Simulation summary

At the r2SCAN+SOC level, CB electrons in rhombohedral zinc phosphorus triselenide (Zn2P2Se6) in R-3 shows a thermopower at 900 K for a doping level of 1e+18 cm⁻³ of -506 μV/K, a thermopower at 900 K for a doping level of 1e+19 cm⁻³ of -316 μV/K, a thermopower at 900 K for a doping level of 1e+20 cm⁻³ of -178 μV/K and a thermopower at 900 K for a doping level of 1e+21 cm⁻³ of -121 μV/K.

According to r2SCAN+SOC, electrons in AuSiP in R3m (remark: The undoped crystal's own electrons and holes change the coefficient by 10 μV/K or more up to 10¹⁸ per cm³ at 900 K, and the second set's often at heavier doping and lower temperature too. Those values hang on the gap, and on giving electrons and holes the same relaxation time. r2SCAN usually makes a gap too narrow. HSE06 gives these bands a gap of 1.34 eV) has a thermopower at 900 K for a doping level of 1e+18 cm⁻³ of -492 μV/K, a thermopower at 900 K for a doping level of 1e+19 cm⁻³ of -362 μV/K and a thermopower at 900 K for a doping level of 1e+20 cm⁻³ of -184 μV/K.

At the HSE06+SOC level, holes in NaNbS2 in P63/mmc shows a thermopower at 900 K for a doping level of 1e+18 cm⁻³ of 565 μV/K, a thermopower at 900 K for a doping level of 1e+19 cm⁻³ of 400 μV/K, a thermopower at 900 K for a doping level of 1e+20 cm⁻³ of 221 μV/K and a thermopower at 900 K for a doping level of 1e+21 cm⁻³ of 114 μV/K.

According to HSE06+SOC, p-type carriers in rhombohedral As2Te2S in R-3m has a thermopower at 900 K for a doping level of 1e+18 cm⁻³ of 364 μV/K, a thermopower at 900 K for a doping level of 1e+19 cm⁻³ of 523 μV/K, a thermopower at 900 K for a doping level of 1e+20 cm⁻³ of 334 μV/K and a thermopower at 900 K for a doping level of 1e+21 cm⁻³ of 152 μV/K.